Computed values

Formula & Case & Method & Integrated spin density summed over all Hf sites [electrons] & Integrated spin density summed over all In sites [electrons] & Integrated spin density summed over all N sites [electrons] & Integrated spin density summed over all O sites [electrons] \\
\hline
baddeleyite-type hafnium oxide & N-for-O substitution paired with an In-for-Hf substitution, charge +3, spin 1/2, on the O site with 3 Hf at a mean 2.08 Å, about C1 symmetry & PBEsol on HSE06 geometries & 0.03 & 0.00 & 0.59 & 0.38 \\